BrI (Cmcm) was studied in r2SCAN, where its electric field gradient V_zz at the I site equals 168.06 10²¹ V/m², its η_Q(I) equals 0.10 and its ¹²⁷I NQR frequency ν_2 (±3/2 ↔ ±5/2) equals 837.0 MHz.
GaIBr4Cl4 (C2) was studied in r2SCAN, where its electric field gradient V_zz at the I site equals 203.44 10²¹ V/m², its η_Q(I) equals 0.01 and its ¹²⁷I NQR frequency ν_2 (±3/2 ↔ ±5/2) equals 1015.3 MHz.
Within r2SCAN+rVV10, BrClI (C2/m) is found to have an electric field gradient V_zz at the I site of 196.44 10²¹ V/m², a η_Q(I) of 0.02 and a ¹²⁷I NQR frequency ν_2 (±3/2 ↔ ±5/2) of 980.3 MHz.